Simulation summary

At the HSE06 level, Lu₃InO₆ [Cmc2₁, #36] shows a calculated band gap of 3.68 eV.